CsKAgNbS4 (space group Fdd2) / r2SCAN+rVV10 / density-of-states mass of the electrons 2.28 mₑ / density-of-states mass of the holes 6.40 mₑ / electrons' least distance to the next band, among the states near their edge 0.02 eV / electron mass in the lightest direction 1.99 mₑ / electron mass in the heaviest direction 3.19 mₑ / distance from the electrons' edge to the other spin's 0.00 eV